Computed values

Compound; Theory; Remark; Ni interstitial/interstitialcy migration energy, [10-1-1] direction [eV]
Ni diffusion along the (10-12)[1-210] symmetric tilt grain boundary in hcp Ru; DFT-r2SCAN; "this method missed its lab check; may depend on the cell's width"; 2.53